When the O_P–Si_Ga center in zinc-blende GaP (F-43m, #216) (charge -1, spin 1/2, about C1 symmetry, nucleus: P with 4 Ga at 2.35 to 2.57 Å, 2.57 Å from the atom with the most spin) is calculated with PBEsol on HSE06 geometries (remark: this charge is never the stable one; the isotropic part lacks core polarization; in a test radical the isotropic part was over 25% off the all-electron value), the ³¹P Fermi contact hyperfine constant is 195 MHz and the dipolar ³¹P hyperfine coupling T (A∥ = A_iso + 2T) is 4.31 MHz.
We ran HSE06 hybrid DFT on C on P's site next to P on In's site in zinc-blende InP (F-43m) (charge 0, spin 1/2, about Cs symmetry, nucleus: P with 1 P at 2.37 Å and 3 In at 2.60 to 2.67 Å, 3.8 Å from the atom with the most spin, mean of 2 alike) (remark: the isotropic part lacks core polarization) and found that its ³¹P Fermi contact hyperfine constant is 181 MHz and its dipolar ³¹P hyperfine coupling T (A∥ = A_iso + 2T) is 20.8 MHz.